Calculated properties

| Crystal | Space group | Case | Theory | Result |
|---|---|---|---|---|
| SnSi13 | Imm2 | As at the Si position (site 1 of 7), 1 in 26 | HSE06 | calculated largest Eg near the Fermi energy 0.445 eV; calculated occupied-unoccupied gap 0.000 eV |
| WMo3S2Te6 | Pm | neutral Te vacancy (site 1 of 6), 24-atom cell | r2SCAN+D3(BJ) | mean outward relaxation of the nearest neighbours around the defect -0.036 Å; maximum host-atom displacement 0.281 Å |
| HfGeSi2O8 | Cmm2 | - | PBEsol | directionally averaged hole effective mass (harmonic mean) 1.706 mₑ; modulus of rigidity (Hill average) 143.9 GPa; Young's modulus (Voigt–Reuss–Hill average) 361.7 GPa; VRH Poisson's ratio 0.257; polycrystalline longitudinal elastic wave velocity vl 8.270 km/s |
| BeZnS2 | Pmn21 | (010) face, 7.2 Å film | PBEsol | calculated Eg (direct) 2.997 eV |
| HfZrTi2N4 | R-3m | - | MS-B86bl | near-Fermi-level density of states (DOS, window half-width ≈ 0.4 eV) 0.375 states/eV per atom |
| SrRuP | P4/nmm | - | PBEsol | second-order elastic constant C33 36.34 GPa; second-order elastic constant C44 17.38 GPa; VRH Poisson's ratio 0.200; polycrystalline longitudinal elastic wave velocity vl 4.129 km/s; S-wave velocity of the polycrystalline material 2.529 km/s; Debye temperature from elastic wave velocities 290.6 K |
| Cd2HgSeTe2 | P3m1 | neutral Hg-on-Cd antisite defect (next to 3 Se and 1 Te), 36-atom cell | r2SCAN0 | calculated largest Eg near the Fermi energy 1.271 eV; calculated occupied-unoccupied gap 1.271 eV |
| Fe2CoPd9 | P4/mmm | Ni at the Co position, 1 in 4 | r²SCAN | net magnetic moment of the simulation cell (spin only) 46.1 μB; max. atomic spin moment ms 3.575 μB |